Calculations on the (10-10) surface of CuAuO2 in P63/mmc (d_slab = 10.3 Å) with HSE06 hybrid DFT yield an electronic density of states near the Fermi level (within about 0.2 eV) of 0.198 states/eV per atom, a spin polarisation of the electronic states near the Fermi level of 27.63 % and a maximum site-projected spin moment of 0.488 μB.

With r2SCAN meta-GGA, we obtain for the (111) surface of L12 Fe3Ni in Pm-3m (d_slab = 8.0 Å) a WF of 5.08 eV.

With r²SCAN+rVV10, we obtain for Cr replacing Zn (Cr(Zn)) in Zn2SiO4-II (on 1 of 12 sublattice sites) a total magnetic moment per cell of 4 μB and a maximum site-projected spin moment of 3.212 μB.

Calculations on a (110) film of Ti4IrCu (t ≈ 8 Å, outermost Cu atoms replaced with Au) with vdW-DF yield an electronic density of states near the Fermi level (within about 0.2 eV) of 1.072 states/eV per atom, a spin polarisation of the electronic states near the Fermi level of 18.48 % and a maximum site-projected spin moment of 0.724 μB.